Simulation summary

Q: What does rVV10 give for Hf3Ti2S5Se5 (#8)?
A: The DOS near E_F (about ±0.4 eV) is 0.258 states/eV per atom.